Crystal  Theory  Remark  In weight in the lowest unoccupied state [%]  Ta weight in the lowest unoccupied state [%]  O weight in the lowest unoccupied state [%]
amorphous indium-tantalum oxide with a cation ratio of In:Ta = 5:1  HSE06  a learned potential made the glass; not checked against measurements  43  2  55